SrSiN2 (No. 122); r2SCAN meta-GGA; valence-band separation Ev1 − Ev2 0.00 eV